{"formula": "amorphous HfSiO4", "case": "reaction Hf-O + H2S → Hf-SH + H-O of one molecule with one Hf-O bond, at one 2.02 Å bond picked as typical, with the attacked Hf bonded to 6 O, and the leaving O to 3 Hf at angles of 113° and 147° to the bond, before the molecule comes", "xc": "r²SCAN+rVV10", "remark": "a learned potential made the glass", "Bader charge of the attacked Hf [e]": 2.65, "Bader charge of the leaving O [e]": -1.32}
{"formula": "HfO2 in the amorphous state", "case": "reaction Hf-O + H2S → Hf-SH + H-O of one molecule with one Hf-O bond, one representative 2.28 Å bond, the attacked hafnium having 8 O neighbours and the leaving O having 4 Hf neighbours at 90°, 97° and 100° from the bond, in the reacted configuration", "xc": "r²SCAN+rVV10", "remark": "a learned potential made the glass; other bonds change too; the molecule falls apart with no barrier", "Bader charge of the attacked Hf [e]": 2.56, "Bader charge of the leaving O [e]": -1.38, "Bader charge of the molecule's S [e]": -0.66, "Bader charge of the transferred H [e]": 0.63}